Calculations on tetragonal SnSc3O (#127) with r²SCAN yield an average volume per atom of 17.6 Å³ per atom.